Formula	Space group	System	Theory	Remark	Result
ditantalum nitride (Ta₂N)	P3̄m1, No. 164	freestanding 1.87 nm (011̄1) film, atomic layers: 24, termination: Ta on N (both faces), unrelaxed first interlayer spacing: 0.18 Å, temperature: 300 K, current direction: [21̄1̄0]	PBEsol on rescaled r2SCAN geometries	not checked against measurements	ballistic conductance per width (Fermi level shifted by -0.2 eV) 11.1 G₀/nm; ballistic conductance per width (Fermi level shifted by -0.1 eV) 13.0 G₀/nm; ballistic conductance per width (Fermi level shifted by +0.1 eV) 15.4 G₀/nm; ballistic conductance per width (Fermi level shifted by +0.2 eV) 15.3 G₀/nm
TaN	P-6m2	free-standing 1.3 nm thick (0001) film, 9 atomic layers, both faces Ta-terminated, with 6.7 Cl atoms/nm² adsorbed in an ordered layer on the top face, 300 K, current along [11-20]	RPBE on rescaled r2SCAN geometries	not checked against measurements; a slightly lower magnetic state may exist; the adsorbed atoms are so close that they probably repel and overlap	ballistic conductance per width 4.70 G₀/nm; ballistic conductance per cross-sectional area 0.278 ×10¹⁵ S/m²; ratio to the bulk's ballistic conductance per area 6.73; ratio to the bulk's conductivity (at the same constant relaxation time) 5.58
cobalt monosilicide (CoSi)	P2₁3, No. 198	freestanding 0.62 nm (110) film, 12 atomic layers, Si-terminated on both faces and cut 0.58 Å above the next Co/Si layer, ordered O adlayer of 3.7 atoms/nm² on the top face, 300 K, current along [001]	r2SCAN meta-GGA	not checked against measurements; magnetic here, unlike the bulk, perhaps spuriously; functionals differ widely on its moments	ballistic conductance per width (Fermi level shifted by -0.2 eV) 1.75 G₀/nm; ballistic conductance per width (Fermi level shifted by -0.1 eV) 1.04 G₀/nm; ballistic conductance per width (Fermi level shifted by +0.1 eV) 0.838 G₀/nm; ballistic conductance per width (Fermi level shifted by +0.2 eV) 1.98 G₀/nm
cobalt (Co)	P6₃/mmc, No. 194	freestanding 1.19 nm (0001) film, thickness: 6 atomic layers, top-side adsorbate: ordered O at 9.6 atoms/nm², temperature: 300 K, transport direction: [11̄00]	DFT (PBEsol)	not checked against measurements	ballistic conductance per width 15.1 G₀/nm; ballistic conductance per cross-sectional area 0.984 ×10¹⁵ S/m²; ratio to the bulk's ballistic conductance per area 0.905; ratio to the bulk's conductivity (at the same constant relaxation time) 0.651; share of the ballistic conductance in the majority spin channel 41 %
Al3 Ni2	P3̄m1, No. 164	freestanding 0.2 nm (112̄0) film, conduction along [11̄00] at 300 K, thickness of 1 atomic plane	RPBE on rescaled r2SCAN geometries	not checked against measurements	ballistic conductance per width 2.99 G₀/nm; ballistic conductance per cross-sectional area 1.14 ×10¹⁵ S/m²; ratio to the bulk's ballistic conductance per area 1.95; ratio to the bulk's conductivity (at the same constant relaxation time) 1.34
titanium disilicide (TiSi₂)	Fddd, No. 70	freestanding 0.87 nm (111) film, a < b < c setting, 14 atomic layers, Si-terminated on both faces with the cut 0.28 Å above the next Si layer, ordered H adlayer of 4.4 atoms/nm² on the top face, 300 K, current along [11̄0]	PBEsol on rescaled r2SCAN geometries	not checked against measurements	ballistic conductance per width (Fermi level shifted by -0.2 eV) 3.99 G₀/nm; ballistic conductance per width (Fermi level shifted by -0.1 eV) 3.96 G₀/nm; ballistic conductance per width (Fermi level shifted by +0.1 eV) 3.47 G₀/nm; ballistic conductance per width (Fermi level shifted by +0.2 eV) 2.92 G₀/nm
molybdenum phosphide (MoP)	P6̄m2, No. 187	freestanding 3.02 nm (0001) film, 19 atomic layers, Mo-terminated on both sides, ordered H adlayer of 5.5 atoms/nm² on the top surface, T = 300 K, transport along [112̄0]	PBEsol on rescaled r2SCAN geometries	not checked against measurements	ballistic conductance per width (Fermi level shifted by -0.2 eV) 21.0 G₀/nm; ballistic conductance per width (Fermi level shifted by -0.1 eV) 21.4 G₀/nm; ballistic conductance per width (Fermi level shifted by +0.1 eV) 20.3 G₀/nm; ballistic conductance per width (Fermi level shifted by +0.2 eV) 19.1 G₀/nm